1. tetragonal ZnHg4S5 (I-4m2), at the lattice parameters of Cd4ZnS5: r²SCAN (remark: without LO-TO splitting) top zone-centre optical mode 290 1/cm
2. CaMg2H6 (P4/mmm), on the lattice of SrMg2H6: r²SCAN (remark: without LO-TO splitting) top zone-centre optical mode 1575 1/cm
3. trigonal Ga2Al2P3Bi (P3m1): GFN1-xTB (tight binding) (remark: without LO-TO splitting) top zone-centre optical mode 338 1/cm
4. 1T-niobium(IV) selenide, +3.6% shear, axes [11-20] and [0001]: BEEF-vdW (remark: without LO-TO splitting) top zone-centre optical mode 297 1/cm
5. MgAu6In (P-6m2): PBEsol (remark: without LO-TO splitting) top zone-centre optical mode 215 1/cm
6. orthorhombic PbCdCu2Se2Te2 (Fmm2), at a pressure of 2 GPa: r²SCAN (remark: without LO-TO splitting) top zone-centre optical mode 190 1/cm
7. hexagonal Rh3ScB2 (P6/mmm): PBEsol (remark: without LO-TO splitting) top zone-centre optical mode 655 1/cm
8. rhombohedral perovskite lanthanum gallium oxide, at a pressure of 10 GPa: r²SCAN (remark: without LO-TO splitting) top zone-centre optical mode 782 1/cm